First-principles data

(010)-oriented monoclinic HfO2 between (110)-oriented tungsten electrodes with an additional 5.6 oxygen atoms per square nanometre, Hf atom (bonded to 6 O at 1.98 to 2.38 Å; 3.5 Å from the defect's centre; 3.0 Å into the monoclinic HfO2(010) from the electrode's outer plane) at Cl on O's site (2.1 Å into the monoclinic HfO2(010) from the electrode's outer plane) in a stack
functional: PBEsol ΔSCF on r²SCAN geometries
remark: atoms' shifts narrowly missed their lab check; one small model of the interface; includes a wider rearrangement of the stack; atoms move off their sites; a final state screened by an electron from the metal, up to 1 eV under the poorly screened one; the oxide's binding energies are probably too high
Fermi-referenced Hf 4f binding energy of the solid minus the vacuum-referenced value for HfF4 gas: -8.57 eV

a-HfO2/a-SiO2 between TiN(001) electrodes with 1.7 extra O atoms per nm², Hf atom (bonded to 5 O at 2.02 to 2.19 Å, 1 F at 2.14 Å and 1 N at 2.19 Å; bonded to the added F; 2.2 Å into the amorphous HfO2 from the electrode's outer plane) at interstitial F (1.8 Å into the amorphous HfO2 from the electrode's outer plane) in a stack
functional: PBEsol ΔSCF on r²SCAN geometries
remark: atoms' shifts narrowly missed their lab check; one small model of the interface; includes a wider rearrangement of the stack; a final state screened by an electron from the metal, up to 1 eV under the poorly screened one; the oxide's binding energies are probably too high
Fermi-referenced Hf 4f binding energy of the solid minus the vacuum-referenced value for HfF4 gas: -8.69 eV

amorphous HfO2 between TiN(001) electrodes, Hf atom (bonded to 5 O at 2.02 to 2.13 Å and 1 N at 2.19 Å; 2.3 Å into the amorphous HfO2 from the electrode's outer plane) in a stack
functional: r²SCAN ΔSCF
remark: atoms' shifts narrowly missed their lab check; one small model of the interface; the stack has a lower, rebuilt form; a final state screened by an electron from the metal, up to 1 eV under the poorly screened one; the oxide's binding energies are probably too high
Fermi-referenced Hf 4f binding energy of the solid minus the vacuum-referenced value for HfF4 gas: -9.03 eV